Calculated properties

Crystal & Symmetry & System & lab value & Theory & Remark & Result \\
\hline
(1 2 1) Hf3Si surface & P42/n, no. 86 & - & - & r²SCAN & - & surface energy 2.21 J/m2 \\
Y4Sb3Se & R-3m & (01-18) surface & - & r²SCAN & - & surface energy 0.56 J/m2 \\
tetragonal BaMoO4 & - & carriers: electrons & - & PBEsol, with HSE06's band energies & - & size of the Seebeck coefficient with 10¹⁸ electrons per cm³, by that model 660 μV/K; electrons' density-of-states mass on HSE06's bands 4.24 mₑ \\
Sc4V23FeGe24 & C2, no. 5 & - & - & PBEsol & - & theoretical band gap 0.00 eV \\
δ-SrSiO3 & - & - & - & r²SCAN+rVV10 & - & mean electron effective mass 0.49 m_e \\
Mg3Ir5Si2 & P4/mbm & - & - & r²SCAN & - & density 12.11 g/cm³; energy above competing phases 79 meV/atom; cohesive energy 5.55 eV/atom; states at Fermi level 0.29 per eV per atom \\
orthorhombic PdS2 & Pbca & - & formation enthalpy = -81.2 kJ/mol, or -0.281 eV/atom (298 K) & r²SCAN & - & formation energy -0.34 eV/atom \\
Ca7Ni12MnO32 & Cm, no. 8 & - & - & HSE06 & - & density 4.58 g/cm³; energy above competing phases 149 meV/atom \\
WBSe & R-3m, no. 166 & - & - & r²SCAN+rVV10 & - & density 10.56 g/cm³; energy above competing phases 168 meV/atom; cohesive energy 6.12 eV/atom; states at Fermi level 0.29 per eV per atom \\
TiTaN2 & P4/mmm & (100) surface & - & r²SCAN+rVV10 & - & surface energy 2.33 J/m2 \\
(1 0 0) Cu2HgSnTe2Se2 surface & C2, no. 5 & - & - & r²SCAN & - & ionization energy 4.88 eV \\
(3 3 1) LiCaSb surface & F-43m, no. 216 & - & - & r²SCAN+rVV10 & - & surface energy 0.59 J/m2 \\
Cu20GeO12(AsO4)7 & P1, no. 1 & - & - & r²SCAN+U & the magnetic order is undecided & largest atomic moment 0.71 μB; magnetisation 0.04 T; lead of parallel spins over the best other order -7 meV per magnetic atom \\
Fe4CoAl2 & R3m & - & - & r²SCAN & - & largest atomic moment 2.82 μB; magnetisation 1.51 T; size of the spin polarisation at Fermi level 49 %; lead of parallel spins over the best other order 8 meV per magnetic atom \\
Rb2Sn2Te3 & P21/c, no. 14 & neutral Sn monovacancy & - & r²SCAN+rVV10 & - & change of the net moment by a vacancy 0.00 μB \\
B1 SrO & - & In atom occupying a Sr lattice site & - & the study of a defect in HSE06 (with r²SCAN's lattice and size correction) & - & defect's donor level by HSE06, below the conduction-band bottom 1.42 eV; defect's acceptor level by HSE06, above the valence-band top 3.38 eV; defect's deepest level by HSE06, from the nearer band edge 1.42 eV \\